r²SCAN run on SnS₂ (I-42d, no. 122) finished: lattice constant a = 5.898 Å, lattice constant c = 9.932 Å
r²SCAN run on K₂P₃ (Fddd, no. 70), Ba substituting for K (Ba_K) (8-fold site), substituted fraction x = 1/16 finished: lattice constant a = 8.301 Å, lattice constant b = 14.84 Å, lattice constant c = 18.57 Å, mean distance from the doped site to its 8 nearest neighbours = 3.384 Å, change in volume per atom = -0.811 %
r²SCAN run on MgS (Pmmn, no. 59) finished: lattice constant a = 4.043 Å, lattice constant b = 12.43 Å, lattice constant c = 5.824 Å
r²SCAN run on TiFeP (P-62m, no. 189) finished: lattice constant a = 5.931 Å, lattice constant c = 3.559 Å, density = 6.189 g/cm³, mean distance to the nearest neighbour = 2.358 Å, mean distance from P to its 9 nearest neighbours = 2.413 Å
GGA-PBEsol run on ZrPt₆Ag (P4/mmm, no. 123) finished: lattice constant a = 3.974 Å, lattice constant c = 7.910 Å, density = 18.20 g/cm³, mean distance to the nearest neighbour = 2.799 Å, mean distance from Zr to its 12 nearest neighbours = 2.800 Å
GGA-PBEsol run on CoCuIn (Cmcm, no. 63), Sn substituting for In (Sn_In), substituted fraction x = 1/8 finished: lattice constant a = 4.032 Å, lattice constant b = 8.451 Å, lattice constant c = 5.001 Å, mean distance from the doped site to its 15 nearest neighbours = 2.907 Å, change in volume per atom = -0.141 %
r²SCAN run on CrGaF₄ (C2/c, no. 15), Sn substituting for Ga (Sn_Ga), substituted fraction x = 1/6 finished: lattice constant a = 12.51 Å, lattice constant b = 4.931 Å, lattice constant c = 5.467 Å, mean distance from the doped site to its 4 nearest neighbours = 2.266 Å, change in volume per atom = 1.008 %
GGA-PBEsol run on TaFeB₄ (P6/mmm, no. 191) finished: lattice constant a = 3.085 Å, lattice constant c = 5.790 Å
HSE run on RbCu₂VS₄ (Ama2, no. 40), Te substituting for S (Te_S) (next to 2 Cu and 1 V), substituted fraction x = 1/16 finished: lattice constant a = 7.598 Å, lattice constant b = 18.69 Å, lattice constant c = 5.479 Å, mean distance from the doped site to its 3 nearest neighbours = 2.551 Å, change in volume per atom = 2.123 %
r²SCAN run on In₃Se₂S₂ (C2/m, no. 12) finished: lattice constant a = 12.91 Å, lattice constant b = 3.886 Å, lattice constant c = 6.770 Å, density = 5.596 g/cm³, mean distance to the nearest neighbour = 2.686 Å, β of the conventional cell = 98.24 °
r²SCAN run on Ga₂AlB₂As₅ (Cm, no. 8) finished: lattice constant a = 19.75 Å, lattice constant b = 3.740 Å, lattice constant c = 5.296 Å
r²SCAN run on Pd₅Se₂ (C2/c, no. 15) finished: lattice constant a = 13.72 Å, lattice constant b = 6.071 Å, lattice constant c = 5.537 Å, density = 9.966 g/cm³, mean distance to the nearest neighbour = 2.488 Å, β of the conventional cell = 94.41 °
r²SCAN run on LaMn₂GeSi (I4mm, no. 107), Re substituting for Mn (Re_Mn), substituted fraction x = 1/10 finished: lattice constant a = 4.205 Å, lattice constant c = 10.91 Å, mean distance from the doped site to its 4 nearest neighbours = 2.491 Å, change in volume per atom = 6.992 %
r²SCAN+rVV10 run on RhNi₃Se₈ (P-3m1, no. 164) finished: lattice constant a = 7.169 Å, lattice constant c = 4.978 Å, density = 6.826 g/cm³, mean distance to the nearest neighbour = 2.392 Å, mean distance from Ni to its 6 nearest neighbours = 2.389 Å
r²SCAN run on RbAgC₂ (P4/mmm, no. 123), N substituting for C (N_C), substituted fraction x = 1/16 finished: lattice constant a = 4.480 Å, lattice constant c = 5.276 Å, mean distance from the doped site to its nearest neighbour = 1.181 Å, change in volume per atom = -1.088 %
r²SCAN run on TaPd (P4/nmm, no. 129), W substituting for Pd (W_Pd), x_W = 6.25% finished: lattice constant a = 3.278 Å, lattice constant c = 6.121 Å, mean distance from the doped site to its 14 nearest neighbours = 2.951 Å, change in volume per atom = 0.355 %
r²SCAN run on ordered KNaS₀.₅Se₀.₅ (P4mm, no. 99), As substituting for S (As_S), substituted fraction x = 1/4 finished: lattice constant a = 4.676 Å, lattice constant c = 7.683 Å, mean distance from the doped site to its 4 nearest neighbours = 2.977 Å, change in volume per atom = 2.594 %
r²SCAN run on Zr₃ZnO (Cmcm, no. 63) finished: lattice constant a = 3.405 Å, lattice constant b = 11.23 Å, lattice constant c = 8.857 Å, density = 6.963 g/cm³, mean distance to the nearest neighbour = 2.385 Å, mean distance from Zr to its 2 nearest neighbours = 2.285 Å
r²SCAN+D3(BJ) run on GaSH (P1) finished: lattice constant a = 3.576 Å, lattice constant b = 3.576 Å, lattice constant c = 10.17 Å
GGA-PBEsol run on D019 WCo₃, Ge substituting for W (Ge_W), substituted fraction x = 1/6 finished: lattice constant a = 5.032 Å, lattice constant c = 4.040 Å, mean distance from the doped site to its 12 nearest neighbours = 2.515 Å, change in volume per atom = -0.691 %
HSE06+D3 run on ordered MoS₁.₅Te₀.₅ (C2/m, no. 12) finished: lattice constant a = 26.71 Å, lattice constant b = 3.220 Å, lattice constant c = 5.544 Å, density = 5.874 g/cm³, mean distance to the nearest neighbour = 2.430 Å, β of the conventional cell = 99.80 °
r²SCAN run on In3Al3As4Sb2 (P2), Cd substituting for In (next to 2 As and 2 Sb), 1 in 6 finished: lattice constant a = 5.993 Å, lattice constant b = 5.989 Å, lattice constant c = 9.657 Å, mean distance from the doped site to its 4 nearest neighbours = 2.723 Å, change in volume per atom = -0.405 %
r²SCAN run on ordered Si₀.₅Ge₀.₅ (Pnnm, no. 58), As substituting for Ge (As_Ge), substituted fraction x = 1/16 finished: lattice constant a = 5.543 Å, lattice constant b = 7.838 Å, lattice constant c = 3.917 Å, mean distance from the doped site to its 4 nearest neighbours = 2.451 Å, change in volume per atom = -0.191 %
r²SCAN run on TaCo₂P₂ (P-3m1, no. 164), Cl substituting for P (Cl_P), substituted fraction x = 1/12 finished: lattice constant a = 3.591 Å, lattice constant c = 5.839 Å, mean distance from the doped site to its 4 nearest neighbours = 2.202 Å, change in volume per atom = 0.661 %
r²SCAN run on YNiP₂ (I-4m2, no. 119) finished: lattice constant a = 3.810 Å, lattice constant c = 9.128 Å
r²SCAN run on K2MoO2S2 (C2/c) finished: lattice constant a = 11.24 Å, lattice constant b = 7.087 Å, lattice constant c = 9.738 Å
r²SCAN+D3(BJ) run on Sc₂BiSbTe₆ (Pm, no. 6) finished: lattice constant a = 7.313 Å, lattice constant b = 4.223 Å, lattice constant c = 10.52 Å, density = 6.232 g/cm³, mean distance to the nearest neighbour = 2.929 Å, β of the conventional cell = 103.4 °
r²SCAN run on VSe (Cmcm, no. 63), Na substituting for vanadium (Na_V), substituted fraction x = 1/16 finished: lattice constant a = 3.833 Å, lattice constant b = 6.398 Å, lattice constant c = 6.074 Å, mean distance from the doped site to its 6 nearest neighbours = 2.727 Å, change in volume per atom = 0.922 %
r²SCAN run on InBiO₄ (Cmmm, no. 65) finished: lattice constant a = 6.797 Å, lattice constant b = 7.051 Å, lattice constant c = 3.348 Å
r²SCAN run on CaGe2O5 (P-1), Ta substituting for Ca, 1 in 4 finished: lattice constant a = 5.354 Å, lattice constant b = 5.558 Å, lattice constant c = 7.181 Å, change in volume per atom = 2.302 %
r²SCAN run on PtSi₄P₄ (P1, no. 1), Ga substituting for Si (Ga_Si) (site 4 of 4), substituted fraction x = 1/16 finished: lattice constant a = 5.103 Å, lattice constant b = 5.943 Å, lattice constant c = 6.158 Å, mean distance from the doped site to its 4 nearest neighbours = 2.390 Å, change in volume per atom = 0.068 %
GGA-PBEsol run on MnZn₃Te₄ (P-42m, no. 111), Bi substituting for Te (Bi_Te), substituted fraction x = 1/16 finished: lattice constant a = 6.090 Å, lattice constant c = 6.117 Å, mean distance from the doped site to its 4 nearest neighbours = 2.681 Å, change in volume per atom = 0.176 %